DFT results

Calculations on a neutral Se atom on Ge's site in clean Ge(111)-2x2, adatom model (1.66 nm² surface cell) with RPBE//r2SCAN+rVV10 (remark: r2SCAN+rVV10 missed its lab check) yield a segregation energy from the sixth atomic layer to the top atomic layer (a threefold site) (negative if favourable) of -1.86 eV and a segregation energy from the sixth atomic layer to the third atomic layer (negative if favourable) of -0.95 eV.